Calculated properties

## Li3AsSSe3 (space group #8)
DFT (r2SCAN) results
remark: doubtful: the cell isn't fully relaxed
volume: 22.9 Å³ per atom

## TlHoS2 (space group #166)
DFT (PBEsol) results
remark: not the ground state
volume: 24.7 Å³ per atom